DFT results

## interstitial C at the interfaces of SiO2 with both polar surfaces of 4H-SiC, 4.5 Å into the amorphous SiO2 from interface 2, the C face, (000-1), of 4H-SiC against SiO2, bonded to 1 O + 1 Si at charge +2, bonded to 1 O + 2 Si at charge -2
DFT (r2SCAN) results
remark: one site in one model; includes a wider rearrangement of the stack; not converged with the cell's size; the same calculation in HSE06 missed its lab check
Hubbard U of the defect level, U_eff, with q = +1 as the middle charge state: 0.75 eV